Sc2SbSe in Pnma, (001) surface, 6.7 Å film by HSE (remark: doubtful: it includes the strain energy of another functional's geometry) => E_surf 1.32 J m-2